First-principles data

1. calcium yttrium copper germanide (CaYCu2Ge2) (space group P-3m1, No. 164): r2SCAN volume 19.9 Å³ per atom